Simulation summary

Calculations on CsLiGeF6 (space group C2) with DD-r²SCANH yield a strong-absorption edge at α = 10 × 10⁴ cm⁻¹ of 12.89 eV, a reflectance (589 nm) of 1.885 %, a n(589 nm) of 1.318, a 589 nm extinction coefficient of 0.000, a n(193 nm) of 1.348 and a 193 nm extinction coefficient of 0.000.
Calculations on MgBeGe2P4 (space group C2) with TASK yield a strong-absorption edge at α = 10 × 10⁴ cm⁻¹ of 2.880 eV, a reflectance (589 nm) of 26.99 %, a n(589 nm) of 3.162, a 589 nm extinction coefficient of 0.009, a n(193 nm) of 2.107 and a 193 nm extinction coefficient of 2.606.
Calculations on Ti2Pt2InSb (space group I-42d) with DFT (r2SCAN) yield a strong-absorption edge at α = 10 × 10⁴ cm⁻¹ of 1.528 eV, a reflectance (589 nm) of 55.69 %, a n(589 nm) of 4.352, a 589 nm extinction coefficient of 3.263, a n(193 nm) of 1.557 and a 193 nm extinction coefficient of 2.302.
Calculations on Ca2Pb4TeSe3S2 (space group Pmm2) with hybrid DFT (HSE06) yield a strong-absorption edge at α = 10 × 10⁴ cm⁻¹ of 2.214 eV, a reflectance (589 nm) of 34.37 %, a n(589 nm) of 3.795, a 589 nm extinction coefficient of 0.372, a n(193 nm) of 1.560 and a 193 nm extinction coefficient of 1.887.